Computed values

alpha-HScO2 (Pnma) by GGA-PBEsol (remark: doubtful) → electron effective mass 2.08 m_0
SbAlP2 (P-4m2) by HSEsol → calculated band gap Eg 0.00 eV
MoZrS4 (P-6m2), using the MoReS4 cell parameters by GGA-PBE (remark: doubtful) → near-Fermi-level density of states (DOS, window half-width ≈ 0.2 eV) 0.198 states/eV per atom
HfWV2O8 (Cmm2) by PET-OMat-S (machine-learned potential) (remark: without LO-TO splitting) → ω_max(Γ) 837 cm^-1
YScInN3 (P3m1), +1.5% shear deformation between [11-20] and [1-100] by vdW-DF2 → E_strain 0.953 meV/atom, shear stress τ 1.463 GPa
MnFe (P4/mmm), under biaxial strain of -3% in the (100) plane by GGA-PBE (remark: doubtful) → volume per atom 10.1 Å³/atom
GeBiGa3Te7 (P3m1), under biaxial strain of +0.75% in the (0001) plane by r2SCAN+rVV10 → E_strain 0.891 meV/atom, mean in-plane normal stress in the tension-positive convention 0.621 GPa
β-divanadium nitride by LDA → near-Fermi-level density of states (DOS, window half-width ≈ 0.2 eV) 0.527 states/eV per atom